First-principles data

Crystal, Symmetry, System, Method, Remark, Result
Hf7NbIn4, Cm, -, GGA-PBEsol, doubtful: it relaxed to a cell whose proportions differ from the given one's by over 8%, density of states within about 0.4 eV of the Fermi energy 0.781 states/eV per atom; arithmetic mean of the Voigt and Reuss shear moduli 48.63 GPa; polycrystalline Young's modulus (Hill) 128.1 GPa; max. Γ phonon freq. (computed cell) 181.5 cm⁻¹; enthalpy of mixing ΔH_mix from the Cmcm end members Nb₂In and Hf₂In 0.389 meV per atom; Poisson's ratio (Hill) 0.318
Ti2SiAs3, P-4m2, -, optB88-vdW, -, density of states within about 0.4 eV of the Fermi energy 0.339 states/eV per atom
Ag, Fm-3m, "Fe substituting for Ag, 1 in 27", WC, doubtful, density of states within about 0.4 eV of the Fermi energy 0.404 states/eV per atom
CsCl-type CuPd, -, "titanium incorporated on the palladium sublattice (Ti_Pd), 1 out of 16", r2SCAN+D3(BJ), -, density of states within about 0.4 eV of the Fermi energy 0.462 states/eV per atom
C15 NbCr2, Fd-3m, "In substituting for Nb, 1 in 8", rev-vdW-DF2, -, density of states within about 0.4 eV of the Fermi energy 0.974 states/eV per atom
A15 IrTi₃, -, "molybdenum incorporated on the iridium sublattice (Mo_Ir), 1 out of 8", HSE, -, density of states within about 0.4 eV of the Fermi energy 0.927 states/eV per atom
Rh₆MgSi₄, P-6m2, "antimony incorporated on the silicon sublattice (Sb_Si) (9-fold site), 1 out of 12", GGA-PBEsol, -, density of states within about 0.4 eV of the Fermi energy 0.377 states/eV per atom
Hf₂S₂SeTe, P1, -, r2SCAN+D3(BJ), -, density of states within about 0.4 eV of the Fermi energy 0.140 states/eV per atom
MoTa₂ZrGe₂, Fmm2, -, GGA-PBEsol, -, density of states within about 0.4 eV of the Fermi energy 0.707 states/eV per atom
La2BiO2, I4/mmm, -, r²SCAN, -, density of states within about 0.4 eV of the Fermi energy 0.159 states/eV per atom
Ni₄PdTi, F-43m, -, HSE, -, density of states within about 0.4 eV of the Fermi energy 0.525 states/eV per atom
Ni₃Co₅Fe₂, P3m1, "manganese incorporated on the iron sublattice (Mn_Fe) (next to 3 Co, 6 Fe and 3 Ni), 25% Mn-doped", r²SCAN, -, density of states within about 0.4 eV of the Fermi energy 0.908 states/eV per atom; spin polarisation of the electronic states near the Fermi level -63.80 %; cell spin magnetic moment 32.62 μB; largest single-site spin moment (m_max) 3.063 μB